Within rev-vdW-DF2, neutral V<sub>Y</sub> in Y<sub>2</sub>Rh<sub>3</sub>Cu (space group R-3m) (24-atom cell, chemical potentials of the pure elements) (remark: doubtful: it includes the strain energy of another functional's geometry) is found to have a formation energy of 2.43 eV.
The (001) surface of HoVO4 (space group I41/a) (5.5 Å film) was studied in r²SCAN, where its maximum local spin moment equals 3.928 μ_B.
Substitutional F on the S site (next to 3 Ta) in HfTaS2Te2 (space group P3m1) (1-in-8 replacement) was studied in r2SCAN+D3(BJ) (remark: doubtful: a reported test of magnetic order or of stability may not show what is said of it), where its density of states within about 0.4 eV of the Fermi energy equals 0.363 states/eV per atom.
Within PET-OMat-S (machine-learned potential), Y<sub>8</sub>InSe<sub>4</sub> (space group I4/m) is found to have a bulk modulus of 57 GPa.